At the HSE06 level, the complex formed by a Ca substitutional on Hf and a Nb substitutional on Hf (Ca_Hf–Nb_Hf) in monoclinic HfO2 (space group P21/c) (charge 0, spin 1/2, about C1 symmetry, nucleus: Hf with 7 O at 2.04 to 2.20 Å, 2.09 Å from the atom with the most spin) (remark: this charge is never the stable one; the isotropic part lacks core polarization) shows an isotropic ¹⁷⁷Hf hyperfine coupling a of -21.7 MHz and an axial ¹⁷⁷Hf hyperfine coupling b (A∥ = a + 2b) of -0.80 MHz.
At the DD-PBE0 on HSE06 geometries level, the complex formed by a Ti substitutional on Hf and H at an interstitial site (Ti_Hf–H_i) in ordered Hf0.5Zr0.5O2 (space group Pc) (polar orthorhombic phase, Hf and Zr in alternate (001) planes, charge -2, spin 1/2, about C1 symmetry, nucleus: Hf with 1 H at 1.98 Å and 7 O at 2.06 to 2.49 Å, 3.61 Å from the atom with the most spin) (remark: hardly checked against measurements for such a metal; the isotropic part lacks core polarization) shows an isotropic ¹⁷⁷Hf hyperfine coupling a of 0.40 MHz and an axial ¹⁷⁷Hf hyperfine coupling b (A∥ = a + 2b) of 0.09 MHz.
At the DD-PBE0 on HSE06 geometries level, the complex formed by a F substitutional on O and a Hf substitutional on Ge (F_O–Hf_Ge) in α-quartz GeO2 (space group P3121) (charge 0, spin 1/2, about C1 symmetry, nucleus: Hf with 3 O at 1.90 to 1.93 Å and 1 F at 1.97 Å, part of the defect, 3.17 Å from the atom with the most spin) (remark: this charge is never the stable one; the isotropic part lacks core polarization) shows an isotropic ¹⁷⁷Hf hyperfine coupling a of 43.9 MHz and an axial ¹⁷⁷Hf hyperfine coupling b (A∥ = a + 2b) of 5.02 MHz.
At the r²SCAN on HSE06 geometries level, the complex formed by a Ca substitutional on Al and a Hf substitutional on Al (Ca_Al–Hf_Al) in α-Al2O3 (space group R-3c) (charge +2, spin 1, about C1 symmetry, nucleus: Hf with 6 O at 2.00 to 2.08 Å, part of the defect, 5.36 Å from the atom with the most spin) (remark: the isotropic part lacks core polarization) shows an isotropic ¹⁷⁷Hf hyperfine coupling a of -0.37 MHz and an axial ¹⁷⁷Hf hyperfine coupling b (A∥ = a + 2b) of 0.02 MHz.
At the PBEsol on HSE06 geometries level, the complex formed by a Hf substitutional on Al and a Sc substitutional on Al (Hf_Al–Sc_Al) in AlN (charge 0, spin 1/2, about C1 symmetry, nucleus: Hf with 4 N at 2.02 to 2.09 Å, part of the defect, 3.02 Å from the atom with the most spin) (remark: hardly checked against measurements for such a metal; the isotropic part lacks core polarization) shows an isotropic ¹⁷⁷Hf hyperfine coupling a of 71.4 MHz and an axial ¹⁷⁷Hf hyperfine coupling b (A∥ = a + 2b) of 23.0 MHz.
At the r²SCAN on HSE06 geometries level, the complex formed by a Hf substitutional on Si and a missing N atom (Hf_Si–v_N) in beta-Si3N4 (space group P63/m) (charge -2, spin 1/2, on the N site with 3 Si at a mean 1.74 Å, about Cs symmetry, nucleus: Hf with 3 N at 2.06 to 2.07 Å, part of the defect and with the most spin) (remark: hardly checked against measurements for such a metal; the orbital term is left out, and may be large; the isotropic part lacks core polarization) shows an isotropic ¹⁷⁷Hf hyperfine coupling a of 4.13 MHz and an axial ¹⁷⁷Hf hyperfine coupling b (A∥ = a + 2b) of 14.9 MHz.
According to r²SCAN on HSE06 geometries, the complex formed by a B substitutional on Si and a Ti substitutional on Hf (B_Si–Ti_Hf) in hafnon (HfSiO4) (charge 0, spin 1/2, about Cs symmetry, nucleus: Hf with 8 O at 2.09 to 2.31 Å, 2.31 Å from the atom with the most spin) (remark: hardly checked against measurements for such a metal; a lower, rearranged state exists; the isotropic part lacks core polarization) has an isotropic ¹⁷⁷Hf hyperfine coupling a of -14.5 MHz and an axial ¹⁷⁷Hf hyperfine coupling b (A∥ = a + 2b) of -0.60 MHz.